## tetragonal CoMnS2 (P-4m2)
r2SCAN+rVV10 results
μ0M: 0.31 T
P(EF): 100 %

## BaMg2CrH8 (P-3m1)
r2SCAN results
μ0M: 0.18 T

## rhombohedral BaPa4O10 (R-3m)
r2SCAN results
μ0M: 0.11 T
P(EF): 95 %

## tetragonal MoFe2Ni9 (P4/mmm)
r2SCAN results
μ0M: 0.96 T
P(EF): -15 %

## Sc3VFe8 (R3m)
r2SCAN results
μ0M: 0.92 T
P(EF): -39 %

## tetragonal BaMg2PdAl (P4/mmm)
r2SCAN results
μ0M: 0.082 T
P(EF): 18 %

## K4EuP2S8 (Ibam)
r2SCAN+rVV10 results
μ0M: 0.21 T

## hexagonal Sr3InO (P63/mmc)
r2SCAN+rVV10 results
μ0M: 0.066 T
P(EF): -30 %

## Ba2Cu2US5 (C2/m)
r2SCAN results
μ0M: 0.099 T

## trigonal CsBiMnCl6 (P312)
r2SCAN+U+rVV10 results
μ0M: 0.19 T

## monoclinic Ag3AmF7 (Cm)
r2SCAN results
μ0M: 0.33 T

## tetragonal Fe3Pd12Cu (P4/mmm)
r2SCAN results
μ0M: 0.72 T
P(EF): -48 %

## Ra3PaO6 (R-3)
r2SCAN results
μ0M: 0.053 T
P(EF): -100 %

## monoclinic Cu3GeCl2F6 (C2/m)
r2SCAN+U results
μ0M: 0.070 T
P(EF): -100 %

## cubic Ba2FePtO6 (Fm-3m)
r2SCAN+U results
μ0M: 0.54 T
P(EF): -100 %

## hexagonal CrNb3Te6 (P6322)
r2SCAN+rVV10 results
μ0M: 0.15 T
P(EF): 81 %